Calculated properties

## Sn4SbP2 in R-3m, Bi substituting for Sn (6-fold site), 1 in 16
r2SCAN+rVV10 results
remark: doubtful: it includes the strain energy of another functional's geometry
substitution energy: 0.18 eV

## Fe3Ni in I4/mmm, Cu substituting for Fe (site 1 of 2), 1 in 27
r2SCAN meta-GGA results
substitution energy: 0.32 eV

## Ti5V7 in P-3m1, Ta substituting for Ti (next to 6 V), 1 in 15
r2SCAN meta-GGA results
substitution energy: -0.40 eV

## Ga$_{8}$N$_{5}$P$_{3}$ in #156, carbon at the nitrogen position (C$_{\mathrm{N}}$) (site 1 of 5), on 1 of 15 sublattice sites
r2SCAN+D4 results
substitution energy: 1.80 eV

## Ca$_{3}$Pd$_{9}$B$_{2}$Ge in #147, lanthanum at the calcium position (La$_{\mathrm{Ca}}$) (12-fold site), on 1 of 9 sublattice sites
r2SCAN+SOC results
remark: doubtful: it includes the strain energy of another functional's geometry
substitution energy: -0.35 eV

## Pd$_{2}$B in #58, zinc at the palladium position (Zn$_{\mathrm{Pd}}$), on 1 of 16 sublattice sites
OFR2 results
remark: doubtful: it includes the strain energy of another functional's geometry
substitution energy: 1.07 eV

## beta-cobalt pyrophosphate, zinc at the cobalt position (Zn$_{\mathrm{Co}}$), on 1 of 6 sublattice sites
DFT (PBEsol) results
substitution energy: -2.09 eV

## Ti$_{6}$Pt$_{7}$Al$_{16}$ in #225, palladium at the platinum position (Pd$_{\mathrm{Pt}}$) (site 1 of 2), on 1 of 7 sublattice sites
HSE06 hybrid DFT results
substitution energy: 0.79 eV

## Ga6PAs5 in Pm, Sn substituting for As (site 3 of 5), 1 in 10
PET-OMat-S (machine-learned potential) results
substitution energy: 1.44 eV

## AlB2-type molybdenum diboride, lithium at the molybdenum position (Li$_{\mathrm{Mo}}$), on 1 of 18 sublattice sites
DFT (PBEsol) results
substitution energy: -0.88 eV

## SrZnC2N4 in P21/m, Si substituting for C (site 1 of 2), 1 in 8
SevenNet-l3i5 (machine-learned potential) results
substitution energy: 1.84 eV

## Sc4Ru2NiGa in R-3m, Y substituting for Sc (next to 3 Ga, 1 Ni, 4 Ru and 6 Sc), 1 in 16
r2SCAN+rVV10 results
substitution energy: 0.71 eV

## HfIr$_{2}$Zn in #225, lithium at the zinc position (Li$_{\mathrm{Zn}}$), on 1 of 8 sublattice sites
r2SCAN meta-GGA results
substitution energy: 0.12 eV

## Bi$_{8}$Te$_{3}$ in #12, indium at the bismuth position (In$_{\mathrm{Bi}}$) (site 4 of 4), on 1 of 24 sublattice sites
DFT-LDA results
remark: doubtful: it includes the strain energy of another functional's geometry
substitution energy: 0.64 eV

## MoRu$_{2}$Ni$_{2}$ in #107, tungsten at the molybdenum position (W$_{\mathrm{Mo}}$), on 1 of 5 sublattice sites
BLYP results
remark: doubtful: it includes the strain energy of another functional's geometry
substitution energy: 0.08 eV

## Mg$_{2}$RuH$_{4}$ in #63, rhodium at the ruthenium position (Rh$_{\mathrm{Ru}}$), on 1 of 8 sublattice sites
DFT (PBEsol) results
substitution energy: 0.22 eV

## Zn3V2O8 in Cmce, Ir substituting for V, 1 in 4
r2SCAN+D3(BJ) results
substitution energy: 8.82 eV

## IrSn2 in Fm-3m, V substituting for Sn, 1 in 16
TPSS results
remark: doubtful: it includes the strain energy of another functional's geometry
substitution energy: 0.28 eV

## Heusler Rh2CuSn in Fm-3m, Pt substituting for Rh, 1 in 16
HSE06 hybrid DFT results
substitution energy: -0.11 eV

## tetragonal strontium tungstate, tellurium at the tungsten position (Te$_{\mathrm{W}}$), on 1 of 10 sublattice sites
HSE06 hybrid DFT results
remark: doubtful: two programs disagree under PBEsol
substitution energy: 5.59 eV

## cesium hydrosulfide in #87, chlorine at the sulfur position (Cl$_{\mathrm{S}}$), on 1 of 8 sublattice sites
DFT (PBEsol) results
substitution energy: 0.82 eV

## Pt$_{5}$SnSb in #123, lead at the antimony position (Pb$_{\mathrm{Sb}}$), on 1 of 4 sublattice sites
DFT (PBEsol) results
substitution energy: 0.83 eV

## NaHgPbSb in #216, selenium at the antimony position (Se$_{\mathrm{Sb}}$), on 1 of 8 sublattice sites
DFT (PBEsol) results
substitution energy: -0.54 eV

## A15 Mo$_{3}$Ir, titanium at the molybdenum position (Ti$_{\mathrm{Mo}}$), on 1 of 24 sublattice sites
DFT (PBEsol) results
substitution energy: -1.08 eV